derived from HSE06, and from the study of self-trapping (r2SCAN+rVV10, with the carrier's self-interaction removed), with any spin-orbit correction gives In2(CN2)3 (space group R-3c) a calculated band gap (including any spin-orbit correction) minus the self-trapped hole level depth of 2.50 eV.